β-gallium(III) oxide, vacancy–F defect pair (V_Ga–F_O), on the Ga site with 4 O neighbours at a mean 1.84 Å and the O site with 3 Ga neighbours at a mean 1.91 Å, net spin 1 μB at charge -1 and 0 μB at charge -2, in a metastable form at charge -2 / HISS (remark: such barriers missed their lab check, and real ones can be far lower) / classical electron-capture energy barrier from the crossing of the configuration-coordinate curves, initial charge -1 0.21 eV / Marcus electron-capture barrier, q = -1 0.20 eV
fluorinated monoclinic HfO2(-111) with a surface F density of 18.3 × 10¹⁴ cm⁻², surface F atom (bonded to 3 Hf; 3.6 Å below the adsorbate-free surface's top heavy atom; one of 2 alike) beside intact adsorbed AlMe3, coverage 0.76 per nm² / r²SCAN ΔSCF on r²SCAN+rVV10 geometries (remark: its lab check passed, but had no case like this; the surface is metastable, as it has a lower form; partly dissociated, with a bond stretched by over 18%; at best metastable, as a reacted form is lower; a bond of the surface opens) / binding energy E_b of the fluorine 1s level with respect to the vacuum level of the surface without adsorbates (calibrated to one measured line) 692.80 eV